Computed values

compound	symmetry	case	functional	remark	result
bare Ru(0001) surface	-	reaction RuCpEt(CO)2 → Ru(C5H5)Et(CO)* + CO* (RuCpEt(CO)2 = dicarbonyl(cyclopentadienyl)(ethyl)ruthenium) at a full inhibitor layer of bis(dimethylamino)dimethylsilane (bound by SiMe2(NMe2)2 → SiC6H17N2* + ½ H2; 1.9 per nm²), less one molecule per cell,, surface cell area 1.57 nm²	r2SCAN+rVV10	not checked against measurements; an unconfirmed saddle	transition-state energy relative to the separated reactants -2.51 eV; transition-state energy relative to the adsorbed state 0.01 eV; inhibitor-induced shift in transition-state energy (inhibited minus uninhibited surface, each at its best site) 0.66 eV
clean TiN(100)	-	reaction toluidine → C7H8N* + H* (by N-H scission, with the H going to the surface's N; toluidine = p-toluidine), lateral cell area 1.16 nm², under 10 Pa of gas	transition-state theory on optB88-vdW//r2SCAN+rVV10	r2SCAN+rVV10 missed its lab check on sticking probabilities; the product can fall back, so it assumes a further step that takes 1 s; with estimated vibrations	log10 of the net rate per site in s⁻¹ at 150 °C, ignoring competing reactions -8.1; log10 of the net rate per site in s⁻¹ at 250 °C, ignoring competing reactions -7.3; log10 of the net rate per site in s⁻¹ at 350 °C, ignoring competing reactions -8.4; log10 of the net rate per site in s⁻¹ at 450 °C, ignoring competing reactions -9.2
gas-phase reaction P(OMe)3 → P(OMe)2 + OMe	-	-	CCSD(T)//PBE0-D3(BJ)	not checked against measurements	BDE_298 390.9 kJ/mol
gas-phase ion-pair formation e⁻ + AlBr3(NHMe2) → AlBr3⁻ + HNMe2⁺ + e⁻	-	-	PBE0-D3(BJ)//ωB97X-D3(BJ)	not checked against measurements	thermodynamic threshold (T = 0 K) 8.24 eV
gas-phase abstraction Ni(tmeda)Cl2 + OH → Ni(CH3N(CH3)CH2CHN(CH3)CH3)Cl2 + H2O	-	tmeda: tetramethylethylenediamine	ωB97X-D3(BJ)	spin-contaminated	298 K reaction entropy at 1 bar 23.3 J/(mol K); reaction zero-point energy change ΔE_ZPE -3.0 kJ/mol
β-Si₃N₄(0001) functionalized with NH₂ at 6.0/nm² and NH at 6.0/nm²	-	gain peak (mostly the symmetric N-H stretch of weakly hydrogen-bonded NH2 bonded to Si; the lower in wavenumber of 2 such) in the infrared difference spectrum (after less before, reacting groups only, field normal to the surface, 20 cm-1 line width) of the step N-H* + Hf(MeCp)2Me(OMe) → N-Hf(MeCp)2(OMe)* + CH4, 1.5 nm² surface cell	r2SCAN+rVV10	not checked against measurements; the product may have lower forms	per-cell gain in infrared absorption intensity, given as that of one equally tall line 6.7 km/mol
hexagonal MoSi₂(101̄1) surface (Si-terminated) containing one W-on-Mo point defect at a depth of 1.2 Å	-	-	rev-vdW-DF2	this method missed its lab check on pure metals	formation energy of substitutional W on the Mo site (referenced to the elemental solids) 0.47 eV; segregation energy E_seg with respect to the same type of site at a depth of 4.6 Å (negative if this site is favoured) -0.02 eV
regular Hf-O bond near the interface of monoclinic HfO2(001) on amorphous SiO2	-	0.3 Å into the monoclinic HfO2 from interface 1, total charge 0, reaction: Hf-O + H2 → Hf-H + H-O	r2SCAN+rVV10 + transition-state theory with a kT/h prefactor	one path at one site in one model; not checked against measurements	common logarithm of the forward rate coefficient in s⁻¹, with zero-point correction, at 125 °C -9.1; common logarithm of the forward rate coefficient in s⁻¹, with zero-point correction, at 400 °C 0.1; base-10 logarithm of the reverse rate constant (s⁻¹) including zero-point energy at 125 °C 8.0; base-10 logarithm of the reverse rate constant (s⁻¹) including zero-point energy at 400 °C 10.2
gaseous TaCl4(acac)	-	name: (acetylacetonato)tetrachlorotantalum	PBE0-D3(BJ)//ωB97X-D3(BJ)	not checked against measurements	first vertical ionization energy 9.42 eV; ionization energy (adiabatic) 8.88 eV; vertical EA 2.03 eV; adiabatic electron affinity EA_ad 2.34 eV; first VDE of the corresponding monoanion 2.65 eV
slab of Si(100)-(2×1) with each dimer atom capped by one H and 0.8 caps per nm² subsequently exchanged for Br	-	recoil ejection of Br from the surface, primary knock-on atom Br in the topmost position, 1 Br–Si bond to the slab, directed along the normal toward vacuum, 1.18 nm² cell, 0 K	r2SCAN molecular dynamics	this method missed its lab check on differences between elements' cohesive energies	minimum recoil energy for ejection 4.80 eV; ratio of the recoil energy threshold to the removal energy with atoms held fixed 1.31
P_Ni at the NiAl(110)/α-quartz SiO₂(0001) coincidence interface with O-terminated SiO₂	-	A = 1.74 nm² per solute, coincidence lattice of 15:8 surface meshes, azimuthal rotation 30°, SiO₂ strained by 2.9% and 0.8%	r²SCAN	not checked against measurements; an idealized interface, with no sites tried inside the SiO2; the partner has distorted; the fracture surfaces are metastable; the conductor would break within itself first; the bare oxygen-rich face may have a lower form	free-surface segregation energy from a substitutional site in bulk NiAl (negative if bound), solute on the NiAl fracture surface -4.04 eV
gaseous BH(NMe2)2	-	name: bis(dimethylamino)borane	r2SCAN-D4//ωB97X-D3(BJ)	this method's mean absolute error is over its lab check's limit	first vertical ionization energy 7.38 eV
InGaZnO4	P2/m	Sn on Ga's site next to interstitial O, Ga and Zn ordered in rows, charge 0, spin 1/2, about C1 symmetry, nucleus: O with 2 Zn at 1.98 Å, 1 O at 2.14 Å, 1 Ga at 2.21 Å and 1 Sn at 2.21 Å, part of the defect, 2.14 Å from the atom with the most spin	HSE06	this charge is never the stable one	isotropic part of the ¹⁷O hyperfine tensor -66.3 MHz; axial component of the ¹⁷O hyperfine tensor, (A∥ − A_iso)/2 -63.4 MHz; electric quadrupole interaction constant eQV_zz/h of O-17 -5.78 MHz; EFG asymmetry (Vxx − Vyy)/Vzz 0.68; local spin population from Voronoi analysis 0.388 electrons; s-orbital spin population in the atom's PAW sphere 0.011 electrons
Si–N bond cleavage by aqueous H₂F₃⁻ in the silicon nitride cluster model Si(NH₂)₂(OH)-NHSiH₃	-	3 additional explicit H₂O, etchant at 1 mol L⁻¹, associative reaction path	r2SCAN-D4/SMD//B3LYP-D4	this method missed its lab check; in ωB97M-V/SMD it lies below a neighboring minimum, so is no barrier from that side	G_rel of the 4th TS (H transfer, 25 °C, zero at separated reactants) -56.8 kJ/mol
amorphous In-Ga-Zn oxide (In:Ga:Zn = 3:1:2)	-	O atom (bonded to 2 In and 1 Zn at 1.86 to 2.12 Å), defect-free, quenched sample 3	r2SCAN with semicore states	such values missed their lab check; a learned potential made the glass	oxygen-17 quadrupolar coupling C_Q 4.03 MHz
ZrSiO4	I41/amd	vacancy of Si next to interstitial H, in its lowest form at each charge	HSE06	not checked against measurements	lowest diagonal component of the elastic dipole tensor in its principal axes, for charge state -3 and a Fermi level at the valence band edge (positive if it swells the crystal) 11.3 eV; elastic dipole P_mid (intermediate eigenvalue, positive for outward expansion of the crystal), charge -3, EF = VBM 12.7 eV; elastic dipole tensor, max. principal value (q = -3, EF at VBM, > 0 for expansion) 21.1 eV
wurtzite Al0.67Sc0.33N with La on 2.08% of the cation sites	-	stress-free, one quasi-random Al31Sc16LaN48 cell	r2SCAN+rVV10	this method missed its lab check	high-frequency relative permittivity ε∞ perpendicular to c 5.11; ε∞ parallel to c 5.30
W((CH3)3CN)2 adsorbed on W(110)	-	-	rev-vdW-DF2	-	minimum W-W bond length between adsorbate and surface 2.58 angstrom; d_min(N–W), adsorbate N to surface W 1.99 angstrom; largest C-C bond length inside the adsorbate 1.54 angstrom; d(W–N) in the adsorbate 2.00 angstrom; d(C–N) in the adsorbate 1.47 angstrom
I in place of one Al atom 1.1 Å below the Al-terminated Al3Ta(110) surface	-	I relaxes off the site	rev-vdW-DF2	metastable, as the impurity lies lower away from the site	z(I) − z(top atoms of clean surface) 0.51 angstrom; off-site displacement of I 1.56 angstrom; r(I–nearest Al) 2.84 angstrom; r(I–nearest Ta) 3.11 angstrom; I Bader charge -0.83 e; maximum host-atom displacement Δr_max 0.27 angstrom
gaseous nPrSH	-	name: 1-propanethiol	ωB97X-D3(BJ)	-	zero-point vibrational energy (ZPVE) 2.843 eV
Sc-doped zinc-blende GaN (25% of cations replaced)	-	0 GPa, Ga₃₆Sc₁₂N₄₈ quasirandom supercell, single configuration	LDA	-	a-axis lattice constant 4.544 angstrom
gas-phase dissociative electron attachment e⁻ + B(iPr)Cl2 → B(iPr)Cl + Cl⁻	-	-	ωB97M-V//ωB97X-D3(BJ)	not checked against measurements	thermodynamic threshold (T = 0 K) 1.72 eV
a-Al₂O₃ (7.2 OH/nm²)	-	reaction [C6H6N]* + MoOCl4 → Cl* + [C6H6N]MoOCl3 at a full inhibitor layer of aniline (bound by aniline + OH* → C6H6N* + H2O; 4.5 per nm²), surface cell area 1.11 nm²	HSE06-D3(BJ)//r2SCAN+rVV10	not checked against measurements; its electronic state is in doubt; one patch of a glass that a learned potential made; the slab has a lower form	reaction energy between isolated reactants and isolated products -0.43 eV
reaction Ir(cod)* → Ir(cyclo[CCH2CH2CHCHCH2CH2CH])* + H* on Si-terminated IrSi(011) (axes b < a < c)	-	cod: 1,5-cyclooctadiene	harmonic transition-state theory on rev-vdW-DF2	this method missed its lab check on barriers	log₁₀ of the forward rate constant kf (s⁻¹) at 200 °C -0.9; log₁₀ of the forward rate constant kf (s⁻¹) at 300 °C 1.4; log₁₀ of the forward rate constant kf (s⁻¹) at 400 °C 3.1; log10(k_rev/s⁻¹) at 300 °C, per site at unit coverages 3.3
reaction 3 MoI4(g) + 1/2 Si2Cl6(g) + 3/2 H2(g) → Mo3Si(s) + 6 I2(g) + 3 HCl(g)	-	-	rev-vdW-DF2	this method missed its lab check, putting depositions too far uphill	electronic energy change of the reaction, ΔE 3.86 eV; free energy change of the reaction at 200 °C, 1 bar of each gas 1.67 eV; free energy change of the reaction at 300 °C, 1 bar of each gas 1.24 eV; free energy change of the reaction at 400 °C, 1 bar of each gas 0.82 eV
gaseous Si(tBu)Cl3	-	name: (tert-butyl)trichlorosilane	ωB97X-D3(BJ)	-	zero-point vibrational energy (ZPVE) 3.501 eV
bond scission in SiH₃CH₃* yielding SiH₂CH₃* + H* on Si-terminated HfSi(210) (axes chosen so that b < c < a)	-	-	harmonic transition-state theory on optB88-vdW//rev-vdW-DF2	the same calculation in rev-vdW-DF2 missed its lab check on barriers	log₁₀ of the forward rate constant kf (s⁻¹) at 200 °C 11.4; log₁₀ of the forward rate constant kf (s⁻¹) at 300 °C 11.7; log₁₀ of the forward rate constant kf (s⁻¹) at 400 °C 11.9; log10(k_rev/s⁻¹) at 300 °C, per site at unit coverages 11.2; base-10 logarithm of the reactive sticking coefficient at 300 °C 0.0
solution-phase reaction CH₃COOH + SiF₃(NHSiH₃) → SiF₃(OC(O)(CH₃)) + SiH₃(NH₂) (solvent: water)	-	purely implicit solvation in pure water, undissociated molecules at 1 M	PBE0-D3(BJ)/SMD//B3LYP-D4	checked against only a few measurements	reaction free energy at 25 °C 13.4 kJ/mol
aqueous cleavage of the Si-N bond of Si(NH2)3-NH2 (a cluster model of silicon nitride) by H2O2 (keeping its O-O bond)	-	3 additional explicit H₂O, etchant at 1 mol L⁻¹, associative reaction path	B3LYP-D4/C-PCM	this method missed its lab check; ωB97M-V's Si-N barriers are far below those from measured etch rates	free-energy increase ΔG at 25 °C between the two states identified by ωB97M-V as setting the barrier 49.5 kJ/mol
the reaction BN(C(CH3)(NCH3))(CH3)* → Me-amd* + B* on Rh(111)	-	Me-amd: N,N'-dimethylacetamidinate	r2SCAN+rVV10//rev-vdW-DF2	not checked against measurements; the slab's lower magnetic state isn't used	reaction energy with each species adsorbed separately 0.89 eV
the third intermediate in the aqueous cleavage of the Ge-O bond of Ge(OGeH3)(OH)2-OGeH3 (a cluster model of GeO2) by water	-	3 further explicit waters, in pure water, associative path; at this point: adduct	B3LYP-D4/C-PCM	-	Ge–O distance to the leaving group 2.048 angstrom
zinc-blende GaAs	F-43m	F on As's site, charge +2, F relaxed off the site	PBEsol	-	F–Ga distance for the 2 nearest Ga atoms among the neighbors of F and of its initial site 2.05 angstrom; k_stretch(F–Ga) for the 2 nearest Ga neighbouring F or its starting site 2.0 eV/Å²; d(F–Ga) for the 3rd–4th closest Ga atoms among the neighbours of F and of its original site 3.47 angstrom; stretching constant k(F–Ga) for the 3rd–4th nearest Ga among atoms neighboring F or its starting site -0.3 eV/Å²